Simulation summary

According to r2SCAN+rVV10, GeV3OS4 in Pbam has a net magnetic moment of 0.0 μB/atom.